Computed values

Crystal, System, Theory, Remark, Segregation energy from the sixth atomic layer to the second atomic layer (a fourfold site) (negative if favourable) [eV], Segregation energy from the sixth atomic layer to the second atomic layer (a threefold site) (negative if favourable) [eV], Segregation energy from the sixth atomic layer to the fourth atomic layer (negative if favourable) [eV]
"GaAs (111)A (clean, 2x2 reconstruction)", "neutral Sb atom on As's site, surface supercell of 1.66 nm²", rev-vdW-DF2//r2SCAN+rVV10, r2SCAN+rVV10 missed its lab check, -0.12, -0.24, -0.06